[PBEsol] cesium yttrium cadmium bromide (CsYCdBr6) (P312): elastic constant C33 = 11.93 GPa, elastic constant C44 = 4.86 GPa, Poisson's ratio (Hill average) = 0.343, longitudinal speed of sound in a polycrystal = 2.193 km/s, transverse speed of sound in a polycrystal = 1.072 km/s, elastic Debye temperature = 105.2 K
[PBEsol] K6O2Se (P-31m): elastic constant C33 = 21.17 GPa, elastic constant C44 = 9.39 GPa, Poisson's ratio (Hill average) = 0.310, longitudinal speed of sound in a polycrystal = 3.582 km/s, transverse speed of sound in a polycrystal = 1.880 km/s, elastic Debye temperature = 198.6 K
[r2SCAN] Rh3Pt12Cu intermetallic (P4/mmm): elastic constant C33 = 350.7 GPa, elastic constant C44 = 97.22 GPa, Poisson's ratio (Hill average) = 0.362
[PBEsol] La4PdAg3 intermetallic (P4/mmm): elastic constant C33 = 72.04 GPa, elastic constant C44 = 18.26 GPa, Poisson's ratio (Hill average) = 0.397, longitudinal speed of sound in a polycrystal = 3.163 km/s, transverse speed of sound in a polycrystal = 1.305 km/s, elastic Debye temperature = 149.0 K
[rVV10] In2SeS (P63mc): elastic constant C33 = 39.45 GPa, elastic constant C44 = 9.65 GPa, Poisson's ratio (Hill average) = 0.289
[PBEsol] Sc3Pt2Sn3 (P-62m): elastic constant C33 = 123.4 GPa, elastic constant C44 = 64.09 GPa, Poisson's ratio (Hill average) = 0.295, longitudinal speed of sound in a polycrystal = 4.329 km/s, transverse speed of sound in a polycrystal = 2.335 km/s, elastic Debye temperature = 286.4 K
[PBEsol] SnC5Si2 (I-4): elastic constant C33 = 398.7 GPa, elastic constant C44 = 213.0 GPa, highest zone-centre vibration of the computed cell = 892.3 cm⁻¹, Poisson's ratio (Hill average) = 0.194, Vickers hardness (empirical estimate) = 26.00 GPa, longitudinal speed of sound in a polycrystal = 9.743 km/s
[rVV10] W2STe3 (P-3m1): elastic constant C33 = 52.38 GPa, elastic constant C44 = 14.17 GPa, Poisson's ratio (Hill average) = 0.226
[PBEsol] Mg4Au2Sn intermetallic (R-3m): elastic constant C33 = 77.11 GPa, elastic constant C44 = 20.00 GPa, Poisson's ratio (Hill average) = 0.377, longitudinal speed of sound in a polycrystal = 3.424 km/s, transverse speed of sound in a polycrystal = 1.523 km/s, elastic Debye temperature = 186.7 K
[vdW-DF3-opt1] NaLi2MoO3F3 (R3): elastic constant C33 = 109.1 GPa, elastic constant C44 = 30.67 GPa, energy of mixing from Na3MoO3F3 and Li3MoO3F3 in the R3 structure = -0.617 meV/atom, Poisson's ratio (Hill average) = 0.261, longitudinal speed of sound in a polycrystal = 5.331 km/s, transverse speed of sound in a polycrystal = 3.031 km/s
[PBEsol] Ni2AgSn4 (R-3m): elastic constant C33 = 154.2 GPa, elastic constant C44 = 48.02 GPa, Poisson's ratio (Hill average) = 0.307, longitudinal speed of sound in a polycrystal = 4.206 km/s, transverse speed of sound in a polycrystal = 2.219 km/s, elastic Debye temperature = 274.6 K
[PBEsol] cesium actinium sulfide (CsAcS2) (R3m): elastic constant C33 = 58.90 GPa, elastic constant C44 = 12.58 GPa, Poisson's ratio (Hill average) = 0.294, longitudinal speed of sound in a polycrystal = 3.333 km/s, transverse speed of sound in a polycrystal = 1.801 km/s, elastic Debye temperature = 185.1 K
[PBEsol] Hf2IrSi2 (P4/mbm): elastic constant C33 = 279.1 GPa, elastic constant C44 = 127.2 GPa, Poisson's ratio (Hill average) = 0.254, longitudinal speed of sound in a polycrystal = 5.307 km/s, transverse speed of sound in a polycrystal = 3.050 km/s, elastic Debye temperature = 400.7 K
[r2SCAN] hafnium titanium cobalt antimonide (Hf3Ti3CoSb2) (P-62m): elastic constant C33 = 200.2 GPa, elastic constant C44 = 79.61 GPa, Poisson's ratio (Hill average) = 0.267, longitudinal speed of sound in a polycrystal = 4.866 km/s, transverse speed of sound in a polycrystal = 2.744 km/s, elastic Debye temperature = 340.6 K
[HSEsol] ScPd2Zn3 intermetallic (P6/mmm): elastic constant C33 = 249.7 GPa, elastic constant C44 = 45.37 GPa, Poisson's ratio (Hill average) = 0.333
[r2SCAN] calcium copper oxide (CaCuO2) (P4/mmm): elastic constant C33 = 200.0 GPa, elastic constant C44 = 42.15 GPa, Poisson's ratio (Hill average) = 0.270, longitudinal speed of sound in a polycrystal = 7.034 km/s, transverse speed of sound in a polycrystal = 3.949 km/s, elastic Debye temperature = 576.1 K
[PBEsol] La7BiSb2N2 (I4/mmm): elastic constant C33 = 125.9 GPa, elastic constant C44 = 21.61 GPa, Poisson's ratio (Hill average) = 0.299
[PBEsol] ZrTi4 intermetallic (I4/m): elastic constant C33 = 132.4 GPa, elastic constant C44 = 59.34 GPa, Poisson's ratio (Hill average) = 0.347, longitudinal speed of sound in a polycrystal = 5.473 km/s, transverse speed of sound in a polycrystal = 2.646 km/s, elastic Debye temperature = 339.3 K
[PBEsol] Sc6MnBi2 intermetallic (P-62m): elastic constant C33 = 115.9 GPa, elastic constant C44 = 56.22 GPa, Poisson's ratio (Hill average) = 0.239
[PBEsol] Ti3Nb3GeSi2 (P-62m): elastic constant C33 = 250.1 GPa, elastic constant C44 = 106.4 GPa, Poisson's ratio (Hill average) = 0.286, longitudinal speed of sound in a polycrystal = 6.766 km/s, transverse speed of sound in a polycrystal = 3.706 km/s, elastic Debye temperature = 491.0 K
[PBEsol] Sr2Zr2Sb2OF2 (I4/mmm): elastic constant C33 = 68.38 GPa, elastic constant C44 = 39.24 GPa, Poisson's ratio (Hill average) = 0.309, longitudinal speed of sound in a polycrystal = 4.335 km/s, transverse speed of sound in a polycrystal = 2.278 km/s, elastic Debye temperature = 275.4 K
[PBEsol] Ga2SiTe (I-42d): elastic constant C33 = 88.88 GPa, elastic constant C44 = 39.49 GPa, highest zone-centre vibration of the computed cell = 405.8 cm⁻¹, Poisson's ratio (Hill average) = 0.266, longitudinal speed of sound in a polycrystal = 4.561 km/s, transverse speed of sound in a polycrystal = 2.575 km/s
[HISS] lithium lead manganese chloride (Li2PbMnCl6) (R-3): elastic constant C33 = 52.58 GPa, elastic constant C44 = 13.51 GPa, highest zone-centre vibration of the computed cell = 279.7 cm⁻¹, largest spin moment on one atom = 4.652 μB, Poisson's ratio (Hill average) = 0.309, longitudinal speed of sound in a polycrystal = 3.763 km/s
[PBEsol] zirconium niobium molybdenum nitride (ZrNb2MoN4) (P3m1): elastic constant C33 = 587.7 GPa, elastic constant C44 = 132.2 GPa, Poisson's ratio (Hill average) = 0.289, longitudinal speed of sound in a polycrystal = 7.961 km/s, transverse speed of sound in a polycrystal = 4.333 km/s, elastic Debye temperature = 655.8 K
[PBEsol] magnesium indium arsenide (MgIn2As2) (P63/mmc): elastic constant C33 = 106.5 GPa, elastic constant C44 = 19.85 GPa, Poisson's ratio (Hill average) = 0.288, longitudinal speed of sound in a polycrystal = 4.020 km/s, transverse speed of sound in a polycrystal = 2.194 km/s, elastic Debye temperature = 250.8 K
[r2SCAN] hafnium tantalum silicide (HfTaSi) (P4/mbm): elastic constant C33 = 317.8 GPa, elastic constant C44 = 155.8 GPa, Poisson's ratio (Hill average) = 0.212, longitudinal speed of sound in a polycrystal = 5.324 km/s, transverse speed of sound in a polycrystal = 3.217 km/s, elastic Debye temperature = 410.8 K
[PBEsol] zirconium titanium vanadium nitride (Zr2Ti2VN5) (I4mm): elastic constant C33 = 544.4 GPa, elastic constant C44 = 129.0 GPa, Poisson's ratio (Hill average) = 0.250, longitudinal speed of sound in a polycrystal = 8.823 km/s, transverse speed of sound in a polycrystal = 5.093 km/s, elastic Debye temperature = 773.8 K
[r2SCAN] AlSiO3 (P-31m): elastic constant C33 = 264.2 GPa, elastic constant C44 = 64.02 GPa, Poisson's ratio (Hill average) = 0.258, longitudinal speed of sound in a polycrystal = 9.701 km/s, transverse speed of sound in a polycrystal = 5.541 km/s, elastic Debye temperature = 831.2 K
[PBEsol] Ga2Al6N7P (P3m1): elastic constant C33 = 307.7 GPa, elastic constant C44 = 71.05 GPa, Poisson's ratio (Hill average) = 0.285, Vickers hardness (empirical estimate) = 12.96 GPa
[PBEsol] Ni4S (P-421c): elastic constant C33 = 292.4 GPa, elastic constant C44 = 70.37 GPa, Poisson's ratio (Hill average) = 0.344, longitudinal speed of sound in a polycrystal = 6.032 km/s, transverse speed of sound in a polycrystal = 2.944 km/s, elastic Debye temperature = 446.3 K
[PBEsol] Mg6La2Ge3 (P-62m): elastic constant C33 = 108.8 GPa, elastic constant C44 = 43.93 GPa, Poisson's ratio (Hill average) = 0.209, longitudinal speed of sound in a polycrystal = 5.074 km/s, transverse speed of sound in a polycrystal = 3.076 km/s, elastic Debye temperature = 356.3 K
[PBEsol] cadmium tin selenide (CdSn4Se5) (I4/mmm): elastic constant C33 = 136.7 GPa, elastic constant C44 = 14.13 GPa, Poisson's ratio (Hill average) = 0.288, longitudinal speed of sound in a polycrystal = 3.783 km/s, transverse speed of sound in a polycrystal = 2.064 km/s, elastic Debye temperature = 232.6 K